First-principles data

## MnFeIr2 [P4/mmm]
r²SCAN results
ΔEf: -0.28 eV/atom